Within HSE, hexagonal Ba5Sb3 in P6_3/mcm, no. 193 is found to have a calculated band gap of 0.33 eV. monoclinic AuRbSe3 in C2/c, no. 15 was studied in G0W0 with spin-orbit coupling, where its calculated band gap equals 2.10 eV. triclinic La4K5HO8 in P-1, no. 2 was studied in HSE, where its calculated band gap equals 4.18 eV. Within r²SCAN, tetragonal GaSc9N9 in P4/mmm, no. 123 is found to have a calculated band gap of 0.00 eV. SrMgHf2O6 in P42/nmc was studied in HSE, where its calculated band gap equals 6.04 eV. Within HSE, Zn11Se10Cl2 in P-4m2 is found to have a calculated band gap of 2.60 eV. ε-tricopper antimonide was studied in GGA-PBEsol, where its calculated band gap equals 0.00 eV. triclinic Nb9Ta3Cu13O36 in P1, no. 1 was studied in r²SCAN, where its calculated band gap equals 0.00 eV. Within r²SCAN, tetragonal Pd2NdNa2 in P4/mbm, no. 127 (remark: 4f levels left out) is found to have a calculated band gap of 0.00 eV. monoclinic Sc2SrSe4 in P2/m, no. 10 (non-spin-polarized) was studied in HSEsol, where its calculated band gap equals 1.48 eV. monoclinic Be3Li10O8 in P2/c, no. 13 was studied in r²SCAN, where its calculated band gap equals 5.69 eV. Within DD-RSH-CAM with spin-orbit coupling, monoclinic Ga2Cu2Li4Cs4Se5S3 in P2, no. 3 is found to have a calculated band gap of 3.79 eV. Within HSE, LuP2O2N3 in P21/c is found to have a calculated band gap of 4.83 eV. monoclinic Na2SrGeSb2P6O24 in C2/c, no. 15 was studied in HSE, where its calculated band gap equals 5.09 eV. TlLaCu6Al8O24 in Pm-3 was studied in HSE, where its calculated band gap equals 2.88 eV. Within HSE, monoclinic calcium metaniobate in P2_1/c, no. 14 is found to have a calculated band gap of 4.74 eV. tetragonal SnZnLiNaS4 in I-4, no. 82 was studied in HSE, where its calculated band gap equals 2.76 eV. Within HSE, monoclinic HfAu2MgO4 in C2/c, no. 15 is found to have a calculated band gap of 2.76 eV. Within HSE, rhombohedral AlInAs2 in R3m, no. 160 is found to have a calculated band gap of 1.33 eV. Tl16La7UCl40 in Cm was studied in HSE, where its calculated band gap equals 2.58 eV. Within r2SCAN+rVV10, tetragonal calcium hexafluorophosphate in P-4m2, no. 115 is found to have a calculated band gap of 8.76 eV. Within HSE06 with spin-orbit coupling, orthorhombic Ge4TeSe3 in Pmn2_1, no. 31 is found to have a calculated band gap of 0.82 eV. Within HSE06+D3, tetragonal Cd2TeSe in P-4m2, no. 115 is found to have a calculated band gap of 1.42 eV. Within r²SCAN, monoclinic GaSc2ZnCuO6 in C2/m, no. 12 is found to have a calculated band gap of 1.88 eV.